Simulation summary

Formula & Space group & Theory & Result \\
\hline
SrZn$_{2}$O$_{3}$ & Immm, orthorhombic & r²SCAN+U, scaled to measurement & photoluminescence (PL) emission energy of divalent manganese from r2SCAN with a Hubbard U correction 1.69 eV \\
SrY$_{2}$O$_{4}$ & Pnma, orthorhombic & derived from HSE06, and from the study of doping limits (r²SCAN, against HSE06's band edges) & energy span from the hole-doping limit to the electron-doping limit 4.19 eV \\
Ta$_{2}$Te$_{3}$ & C2/m, monoclinic & rev-vdW-DF2 & ρ 9.43 g cm⁻³; decomposition energy ΔE$_{d}$ (compound minus competing phases) -9 meV atom⁻¹; DOS at E$_{F}$ 0.48 per eV per atom \\
Sc$_{3}$SnN & Pm$\bar{3}$m, cubic & r2SCAN meta-GGA & ρ 5.06 g cm⁻³; decomposition energy ΔE$_{d}$ (compound minus competing phases) -10 meV atom⁻¹; E$_{coh}$ 5.32 eV atom⁻¹; DOS at E$_{F}$ 0.57 per eV per atom \\
Sn(CO$_{3}$)$_{2}$ & Pa$\bar{3}$, cubic & DD-r²SCANH with spin-orbit coupling & energy by which the lowest direct gap exceeds the band gap with the DD-r2SCANH functional 0.00 eV \\
Mn$_{2}$Ti$_{3}$O$_{8}$ & C2/m, monoclinic & HSE06 hybrid DFT & calculated VBM–CBM gap 3.00 eV \\
Sr$_{3}$Ag$_{2}$Au$_{3}$ & Cmcm, orthorhombic & r²SCAN+rVV10 & elastic shear modulus 21 GPa; modulus of elasticity 55 GPa \\
PrMoO$_{4}$ & C2/c, monoclinic & r2SCAN meta-GGA & enthalpy of formation -2.83 eV atom⁻¹ \\